Simulation summary

According to r2SCAN molecular dynamics, one impact of a neutral 25 eV Ar atom on fluorinated monoclinic HfO$_{2}$($\bar{1}$11) surface with 18.3 F atoms per nm² (incident along the normal, on a line that passes 1.88 Å from F 1.8 Å above the top and 1.18 Å from F 1.2 Å above the top, slab at 0 K) (remark: not checked against measurements; the total energy wasn't well conserved; one trajectory, not a mean) has an E$_{kin}$(reflected Ar) of 1.07 eV and an energy ratio E$_{1}$/E$_{0}$ of the scattered Ar projectile of 4.3 %.

At the binary-encounter-Bethe (BEB) theory on Hartree-Fock orbitals with an ωB97M-V threshold level, gaseous RhCp(vtms)(CO) (name: carbonyl(cyclopentadienyl)(vinyltrimethylsilane)rhodium) (remark: not checked against measurements) shows a Maxwell-averaged electron ionisation rate coefficient ⟨σv⟩ at T$_{e}$ = 2 eV of 1.1e-15 m³/s, a Maxwell-averaged electron ionisation rate coefficient ⟨σv⟩ at T$_{e}$ = 3 eV of 7.6e-15 m³/s, a Maxwell-averaged electron ionisation rate coefficient ⟨σv⟩ at T$_{e}$ = 5 eV of 4.5e-14 m³/s and a Maxwell-averaged electron ionisation rate coefficient ⟨σv⟩ at T$_{e}$ = 10 eV of 2.3e-13 m³/s.

According to rev-vdW-DF2, the surface step Si$_{3}$H$_{8}$* + I* → SiH$_{3}$SiH$_{2}$SiH$_{2}$* + HI* on the Si-terminated Mo$_{3}$Si(110) surface carrying 5.9 preadsorbed I per nm² (simulation cell of 1.35 nm² in the surface plane) (remark: the layer rearranges into a higher form than its reference, and a lower one may exist) has a TS Si···H distance (bond cleavage) of 2.37 Å, a H-I separation at the saddle point for the nascent bond of 1.72 Å, an imaginary frequency of the transition state (magnitude, rigid slab) of 10 cm^-1, a net QTAIM charge on the adsorbate in the transition state of 0.03 e and a change in forward activation energy on including zero-point energy of -0.06 eV.

According to r2SCAN+rVV10, Sr adatom on freestanding 1H-MoS$_{2}$ (monolayer) with one Mo atom substituted by Re (at the saddle point for penetration through the sheet) has a distance of closest approach between Sr and Mo atoms of 2.66 Å and a ΔE$_{def}$(sheet) of 8.48 eV.

According to r2SCAN+rVV10, barium and tungsten co-doped tetragonal-phase ZrO$_{2}$ (P42/nmc), at 3.12% and 3.12% of cation sites, respectively (zero stress, one Zr$_{30}$BaWO$_{64}$ special quasirandom structure (SQS)) (remark: not checked against measurements) has a pseudocubic short-axis length of 5.107 Å, an intermediate pseudo-cubic cell parameter of 5.116 Å and a largest of the three pseudocubic cell lengths of 5.256 Å.

According to r2SCAN+rVV10, Ce-doped polar orthorhombic ZrO$_{2}$ (Pca2₁) with Ce on 6.25% of cation sites (ε = +1% (biaxial), (111) film, Zr$_{30}$Ce$_{2}$O$_{64}$ SQS supercell, uniform P reversal, spacer and polar layers trading places) (remark: not checked against measurements) has a barrier height for polarization switching of 28.7 meV per formula unit, a total energy change on polarization reversal with the dopant configuration frozen of 0.0 meV per formula unit, a spontaneous polarisation along c, taken as half the switched charge of 48.4 μC cm⁻² and a spontaneous polarization in the film thickness direction of 27.9 μC cm⁻².

According to rev-vdW-DF2, HCOOH* → COOH* + H* on Ru(10$\bar{1}$5) already carrying 5.9 × 10¹⁴ C$_{2}$H$_{5}$/cm² (simulation cell of 1.35 nm² in the surface plane) (remark: not checked against measurements; the layer rearranges into a higher form than its reference, and a lower one may exist; the layer rearranges into a lower form than its reference; the layer has a lower arrangement that the search missed; the search may have missed a lower arrangement of the layer) has a reaction energy at infinite separation of the adsorbed species of -0.71 eV.

At the CCSD(T)//ωB97X-D3(BJ) level, the gas-phase dissociative electron attachment e⁻ + SiCl3(OtBu) → SiCl3⁻ + OtBu (remark: not checked against measurements) shows a thermochemical threshold at 0 K of 2.30 eV.

According to r2SCAN on HSE06 geometries, Ga on Zr's site in monoclinic ZrO2 [P21/c] (charge +2, spin 3/2, about C1 symmetry, nucleus: O with 1 Ga at 1.92 Å and 3 Zr at 2.22 to 2.47 Å, 3.25 Å from the atom with the most spin) (remark: a lower, rearranged state exists) has a nuclear quadrupole coupling constant of ¹⁷O of -2.58 MHz and an atomic spin population (Voronoi partitioning) of 0.057 electrons.

At the r2SCAN on r2SCAN+rVV10 geometries level, the adsorbed product of the step O-H* + InMe3 → O-InMe2* + CH4 on amorphous Al$_{2}$O$_{3}$ surface at a coverage of 7.2 OH per nm² (surface coverage 0.90 nm⁻²) (remark: one small patch, and a learned potential made the glass; the surface is metastable, as it has a lower form; the product may have lower forms) shows a vacuum-level shift upon adsorption (vs. the adsorbate-free surface) of -0.45 eV.

At the r2SCAN level, an O vacancy with added H near the HfO$_{2}$/GaN(0001) interface (amorphous HfO$_{2}$ on GaN(0001) (Ga face), interface no. 1, 0.8 Å from the interface into the HfO$_{2}$) (remark: one site in one model; a metastable level in HSE06; the passivant doesn't stay bonded at the defect; includes a wider rearrangement of the stack; the same calculation in HSE06 missed its lab check) shows an ε(+3/+2) − E$_{VBM}$, GaN of 1.40 eV.

At the DD-PBE0 on HSE06 geometries level, nitrogen incorporated on the oxygen sublattice complexed with germanium incorporated on the lanthanum sublattice in hexagonal lanthanum sesquioxide [P$\bar{3}$m1, no. 164] (charge +1, spin 1/2, on the O site with 4 La at a mean 2.39 Å, about C1 symmetry, nucleus: La with 6 O at 2.35 to 2.75 Å and 1 N at 2.61 Å, 2.61 Å from the atom with the most spin) (remark: this charge is never the stable one; the isotropic part lacks core polarization) shows an isotropic HFCC for lanthanum-139 of 2.25 MHz and an anisotropic ¹³⁹La hyperfine coupling constant b (A∥ = a + 2b) of 7.66 MHz.

According to HSE06 (relaxed in HSE06), Cl on O's site in amorphous In-Ga oxide (In:Ga = 1:5) (at an O site originally bonded to Ga at 1.87 Å, Ga at 1.91 Å, Ga at 1.92 Å, Fermi level at the conduction band minimum, against ½Cl2 and ½O2) (remark: a learned potential made the glass; not checked against measurements; one site in one model; includes a lasting rearrangement of the glass) has an E^f (q = +1) of 2.15 eV.

At the LAK on r2SCAN geometries level, an O atom (bonded to 1 Ga and 3 Zn; 3.51 Å from the defect) at an O vacancy (charge +2; the missing O was bonded to 1 Ga and 3 Zn; nearest metals Zn at 2.3 Å, Zn at 2.8 Å, Zn at 3.3 Å, Zn at 3.3 Å and Zn at 3.6 Å) in amorphous oxide of Ga and Zn in the atomic ratio 1:2 (remark: such values missed their lab check; a learned potential made the glass; includes a lasting rearrangement of the glass) shows a C_Q(¹⁷O) of 2.84 MHz.

At the ωB97M-V//ωB97X-D3(BJ) level, the gas-phase protolysis Al(CH3CH(CH3)O)(CH3)2 + CH3OH → Al(CH3CH(CH3)O)(CH3O)(CH3) + CH4 shows a transmission coefficient κ (Eckart tunneling, highest TS, 100 °C) of 1, a transmission coefficient κ (Eckart tunneling, highest TS, 200 °C) of 1, a transmission coefficient κ (Eckart tunneling, highest TS, 300 °C) of 1 and a transmission coefficient κ (Eckart tunneling, highest TS, 400 °C) of 1.

At the PBEsol + non-self-consistent spin-orbit coupling on rescaled r2SCAN geometries level, a freestanding 1.96 nm (0001) film of tantalum heminitride (Ta$_{2}$N) [P$\bar{3}$m1, no. 164] (atomic layers: 12, termination: Ta on N (both surfaces), as-cut outer layer spacing: 1.26 Å) shows a N(E$_{F}$) of 0.519 states/(eV atom).